Relaxed structures from a DFT study of a regular Si-Si bond near the interface of SiO2 on Si0.5Ge0.5(001) strained to Si

They can include metastable forms and reference structures, such as a clean host or a free molecule. Learned potentials proposed many of the starting structures, and made any amorphous part.

A periodic cell (Ge88H12O138Si178, charge -1, net moment 1 μB), relaxed in HSE06:
416
Lattice="10.8886 10.8886 0 -10.8886 10.8886 0 0.5626 0.159 30.5215" pbc="T T T"
O -8.021 8.159 0.14
O 2.869 8.158 0.154
O -2.51 2.669 0.267
O -2.512 13.559 0.271
Si 1.703 7.08 0.604
Si -6.945 9.31 0.636
Si 3.938 9.316 0.649
Si -6.481 15.038 0.642
Si 4.41 15.04 0.621
Si 1.701 17.967 0.586
Si -9.557 12.096 0.708
Si 1.334 12.102 0.704
Si -3.371 7.338 0.782
Si -1.737 9.104 0.76
Si -3.596 12.423 0.774
Si 7.294 12.421 0.767
Si -3.374 18.227 0.781
Si -1.737 19.988 0.752
Si -1.441 3.779 0.857
Si -1.442 14.67 0.854
Si 2.823 5.404 1.885
Ge -5.258 8.217 1.948
Si 2.822 16.291 1.864
Si -2.568 5.488 2.021
Ge 0.144 8.226 1.977
Ge 5.632 8.222 1.95
Si -8.067 10.862 2.018
Si 2.815 10.867 2.024
Ge 5.72 13.673 2.036
Si -2.568 16.379 2.023
Ge 0.144 19.11 1.966
Si -2.589 10.821 2.129
Si 8.3 10.819 2.12
Ge -5.168 13.672 2.054
Ge 0.128 2.623 2.166
Ge 0.129 13.516 2.161
Ge -6.675 6.763 3.312
Ge 4.221 6.771 3.324
Si 1.551 4.075 3.388
Ge -1.164 6.788 3.442
Si -9.389 9.537 3.432
Si 1.499 9.545 3.442
Ge -6.666 12.272 3.37
Ge 4.228 12.277 3.36
Si 1.556 14.97 3.376
Ge -1.161 17.681 3.44
Si -3.87 4.142 3.466
Si -3.996 9.548 3.48
Si 6.897 9.553 3.478
Si -3.866 15.038 3.477
Ge -1.243 12.162 3.563
Ge 9.64 12.155 3.559
Ge 0.194 5.39 4.848
Si -8.003 8.169 4.753
Si -2.574 8.191 4.798
Si 2.889 8.18 4.759
Si -7.993 13.654 4.798
Si 2.906 13.664 4.783
Ge -5.312 16.328 4.839
Ge 0.201 16.282 4.84
Ge 5.566 16.313 4.822
Si -2.568 19.088 4.798
Si -2.561 2.761 4.853
Ge 0.168 10.816 4.935
Ge -5.338 10.895 4.868
Ge 5.554 10.903 4.862
Si -2.553 13.656 4.859
Ge 0.161 21.694 4.925
Si -1.214 4.067 6.245
Ge -3.908 6.807 6.209
Ge 1.586 6.808 6.217
Si -6.719 9.511 6.211
Si 4.179 9.525 6.214
Ge -9.328 12.263 6.226
Ge -3.906 12.276 6.246
Ge 1.583 12.283 6.218
Si -6.681 14.98 6.233
Si -1.198 14.966 6.247
Si 4.209 14.976 6.237
Ge -3.891 17.718 6.227
Ge 1.587 17.692 6.224
Si -1.262 9.49 6.264
Ge 6.979 12.278 6.253
Si -1.263 20.381 6.275
Si -2.577 5.403 7.609
Si 2.895 5.429 7.648
Ge -5.304 8.197 7.614
Ge 0.162 8.172 7.631
Ge 5.601 8.23 7.63
Si -8.027 10.851 7.625
Si -2.573 10.864 7.643
Si 2.88 10.877 7.624
Ge -5.285 13.666 7.643
Si -2.548 16.31 7.617
Ge 0.163 19.059 7.638
Ge 0.166 2.744 7.656
Si 8.312 10.872 7.656
Ge 0.195 13.648 7.652
Ge 5.599 13.662 7.658
Si 2.895 16.308 7.656
Si 1.561 4.083 9.034
Ge -1.241 6.771 9.01
Si -3.92 9.521 9.02
Si 1.536 9.553 9.007
Ge -1.208 12.248 9.034
Ge -6.688 12.252 8.999
Ge 4.218 12.252 9.043
Si -3.871 14.99 9.027
Ge -1.215 17.67 9.048
Si 1.528 20.418 9.038
Ge 4.229 6.831 9.051
Si 6.975 9.556 9.063
Ge 9.65 12.252 9.076
Si 1.575 14.975 9.069
Si 7.005 14.98 9.056
Ge 4.213 17.707 9.068
Ge 0.151 5.397 10.418
Si -2.578 8.165 10.394
Si 8.328 8.191 10.415
Si 2.88 8.263 10.415
Ge -5.313 10.864 10.396
Si -7.979 13.647 10.422
Si -2.528 13.657 10.421
Ge -5.24 16.326 10.437
Ge 0.165 10.847 10.456
Ge 5.601 10.903 10.488
Si 2.903 13.627 10.47
Si 8.324 13.658 10.492
Ge 0.187 16.301 10.474
Ge 5.618 16.305 10.462
Si 2.859 19.109 10.463
Ge 0.165 21.743 10.471
Ge 1.536 6.843 11.749
Si -1.263 9.485 11.796
Si 9.632 9.512 11.835
Si -6.71 9.594 11.839
Ge -3.897 12.248 11.752
Ge -9.299 12.261 11.836
Si -6.63 14.979 11.809
Si -1.195 4.088 11.881
Ge -3.88 6.81 11.863
Si 4.195 9.575 11.872
Ge 1.584 12.217 11.87
Ge 6.97 12.302 11.931
Si -1.2 14.967 11.864
Si 4.238 14.969 11.871
Ge -3.856 17.713 11.863
Ge 1.55 17.715 11.902
Si 2.932 5.516 13.102
Si -2.645 10.796 13.138
Ge 0.104 8.141 13.198
Ge -5.318 8.242 13.183
Ge 5.617 8.246 13.218
Si 8.316 10.839 13.245
Ge -5.217 13.643 13.196
Ge 0.181 13.599 13.246
Ge 0.244 2.765 13.26
Si -2.54 5.421 13.278
Si -7.99 10.926 13.314
Si -2.511 16.319 13.264
Si 2.922 16.303 13.268
Ge 0.096 19.088 13.291
Si 2.879 10.86 13.359
Ge 5.567 13.692 13.395
Si 1.698 4.189 14.524
Ge -1.269 12.11 14.491
Ge 4.287 6.795 14.578
Si 1.502 9.395 14.62
Si -3.976 9.542 14.629
Ge 9.728 12.183 14.579
Si 1.587 14.949 14.636
Si -3.867 15 14.608
Ge 4.257 17.754 14.638
Si 1.5 20.445 14.639
Ge -1.251 6.811 14.722
Si 6.958 9.549 14.672
Ge -6.607 12.347 14.696
Si 7.043 15.041 14.749
Ge 4.172 12.285 14.844
Ge -1.259 17.697 14.769
Si 3.59 3.488 15.729
Si 0.055 10.705 15.874
Si -2.533 13.549 15.89
Ge 0.274 5.404 15.973
Si 2.877 8.082 16.01
Si 11.084 10.878 16.05
Si 8.419 13.572 15.985
Ge -5.424 16.135 16.032
Si 2.798 19.07 16.002
Ge -5.072 5.716 16.116
Si 8.209 8.202 16.125
Si -2.64 8.253 16.069
Ge -5.278 10.9 16.115
Ge 0.232 16.264 16.059
Ge 5.637 10.879 16.172
Si 2.994 13.884 16.227
O 1.052 11.794 16.58
O 1.214 1.054 16.825
Si -0.758 3.691 17.212
Si -0.862 14.504 17.208
Si 1.77 6.53 17.404
Si -6.885 9.627 17.355
Si 4.006 9.591 17.373
Si -1.498 9.792 17.366
Si 9.445 9.754 17.38
Si -3.619 12.094 17.356
Si 7.33 12.062 17.406
Si 4.219 15.496 17.351
Si 1.797 17.453 17.394
Ge 6.763 7.044 17.707
Si 0.762 12.913 17.715
O 2.252 13.569 17.71
Ge -3.952 7.184 17.774
O 8.406 10.926 17.901
O -2.513 10.988 17.875
O 3.059 16.533 17.9
Si 0.82 2.153 17.964
Si 3.274 3.858 17.959
H -7.793 10.581 18.045
H 3.052 10.565 17.974
O 2.741 5.405 18.094
H -1.229 4.238 18.494
H -1.358 14.91 18.537
O 2.153 2.845 18.609
O 1.017 7.309 18.618
O -4.211 12.924 18.629
O 5.011 14.869 18.628
O -1.002 9.007 18.721
O 6.807 12.91 18.701
O 1.028 18.017 18.712
O -0.91 19.821 18.696
O -6.197 14.68 18.758
Si 5.35 8.535 18.914
Si -5.548 8.564 18.898
O 0.056 1.292 19.109
O 0.303 12.123 19.051
O -3.352 4.475 19.438
Si -0.306 7.721 19.424
Si -4.763 14.248 19.376
Si 6.314 14.29 19.377
O -3.592 15.374 19.389
O -1.412 17.264 19.426
Si -0.34 18.489 19.428
O -1.315 6.446 19.488
Si -3.017 16.906 19.613
Si -2.886 6.027 19.661
O -4.95 9.834 19.77
O 5.942 9.807 19.805
O -6.154 7.535 20.035
O 4.713 7.519 20.052
Si 0.025 12.138 20.634
Si -0.107 1.207 20.7
O 0.157 8.172 20.906
O -5.095 13.888 20.906
O 5.829 13.975 20.87
O 0.064 18.942 20.933
O -1.562 12.067 21.008
O 9.206 12.031 21.103
O 0.653 13.504 21.186
O -3.196 17.161 21.232
O 0.577 21.598 21.201
O 0.584 2.514 21.318
O -3.138 6.315 21.255
Si -5.24 10.364 21.274
Si 5.58 10.369 21.279
O 0.705 10.799 21.257
O 4.619 11.665 21.292
O -6.274 11.595 21.377
O 3.245 13.855 21.525
Si -6.322 7.634 21.645
O -7.685 13.762 21.602
Si 4.51 7.644 21.652
Si 4.7 13.218 21.732
Si -6.215 13.156 21.797
Si 0.059 9.451 21.883
O -3.842 10.875 21.874
O 1.579 15.854 21.919
Si -0.047 20.258 21.86
O 1.553 4.882 21.967
O 2.997 7.189 21.987
O 6.947 10.825 21.994
O 3.039 18.145 22.006
O -5.908 9.135 22.098
O 4.809 9.183 22.078
O 9.267 9.631 22.149
Si -2.288 11.141 22.13
Si 1.772 14.237 22.076
Si 1.731 3.263 22.154
O -1.516 9.722 22.161
Si 8.512 11.059 22.201
O -5.378 6.605 22.447
O 5.5 6.691 22.496
Si -3.874 6.08 22.68
Si -3.902 16.981 22.674
Si 2.299 6.015 22.843
Si 2.319 16.961 22.834
O -3.889 4.523 23.144
O -3.955 15.425 23.146
O 0.729 20.022 23.25
O 0.81 9.143 23.271
O -5.694 13.371 23.317
O 5.207 13.4 23.261
O 3.459 5.222 23.643
O 8.738 11.737 23.64
O -2.145 11.857 23.562
O 1.514 13.713 23.579
O 3.456 16.13 23.627
O 1.501 2.78 23.674
O 1.317 6.663 23.944
O -3.211 6.936 23.887
O 1.333 17.582 23.943
O -3.177 17.814 23.865
Si -4.703 14.366 24.121
Si 6.203 14.364 24.096
H 1.961 14.129 24.319
H 1.967 3.215 24.391
Si 0.654 8.046 24.44
Si 0.644 18.95 24.446
O -0.892 7.758 24.714
O -0.879 18.624 24.786
O 7.204 13.428 24.945
Si -2.787 12.101 25.012
O -3.674 13.45 24.963
Si 8.076 12.073 25.058
Si 3.912 5.098 25.173
Si -2.309 7.216 25.199
O -5.568 15.216 25.193
O 5.332 15.225 25.155
Si 3.924 15.999 25.152
Si -2.319 18.088 25.205
O -3.684 10.807 25.441
O 7.152 10.81 25.505
O 2.735 4.203 25.843
O 4.051 6.552 25.843
O 1.33 8.589 25.785
O 2.747 15.105 25.828
O 4.073 17.454 25.819
O 1.354 19.539 25.753
O -2.124 5.826 26.024
O -1.553 12.335 26.029
O -2.162 16.693 26.028
O 9.301 12.336 26.077
O 7.927 8.346 26.164
O -2.933 8.362 26.168
O -5.444 8.835 26.221
O 5.416 8.82 26.246
H 2.813 10.562 26.339
Si -3.998 9.556 26.428
H -8.056 10.61 26.357
Si 6.863 9.532 26.459
O 0.773 2.669 26.706
O 0.786 13.559 26.684
Si 4.532 7.642 26.936
Si -6.339 7.661 26.91
Si -8.747 9.443 26.916
Si 2.125 9.407 26.927
Si 2.049 3.551 27.148
Si 2.061 14.443 27.128
Si -0.726 2.236 27.18
Si -0.713 13.119 27.154
O -1.504 3.627 27.511
Si -1.882 5.207 27.499
O -7.646 8.394 27.524
O -1.502 14.499 27.498
Si -1.893 16.077 27.498
O 3.225 8.371 27.555
O 3.173 13.509 27.829
O -3.964 10.174 27.931
O -7.731 13.506 27.854
O -5.554 15.039 27.94
O 5.349 15.043 27.918
O -5.479 6.838 28.019
O 5.407 6.826 28.038
O 1.083 9.942 28.045
O 6.91 10.128 27.971
O 1.093 20.844 28.041
O 1.649 4.756 28.131
O 1.649 15.637 28.12
O -0.662 6.044 28.191
O -0.667 16.918 28.177
O -3.254 5.397 28.325
O -5.479 12.35 28.287
O 5.424 12.346 28.271
O -3.256 16.26 28.343
O -0.528 12.064 28.376
O 10.359 12.071 28.403
Si -6.288 13.721 28.542
Si 4.616 13.721 28.519
Si -4.84 16.341 28.611
Si 6.05 16.352 28.592
Si -4.705 11.121 29.014
Si 6.177 11.116 29.021
Si 0.605 5.538 29.075
Si 0.14 10.755 29.075
Si 11.034 10.753 29.079
Si 0.603 16.421 29.062
O -0.964 9.742 29.702
O 9.931 9.731 29.693
O 1.434 6.72 29.799
O -5.767 10.215 29.835
O 1.432 17.607 29.781
H -3.097 7.256 29.875
O 5.099 10.24 29.852
H -3.103 18.14 29.875
O -3.615 11.796 29.988
O 7.275 11.794 29.983
O 0.014 4.495 30.14
O -6.462 14.046 30.119
O 4.438 14.047 30.095
O 0.012 15.384 30.134
H 2.488 2.244 30.226
H 2.504 13.138 30.229
O -5.102 16.272 30.214
O 5.784 16.279 30.194
O -9.912 11.194 30.387
O 0.976 11.209 30.375
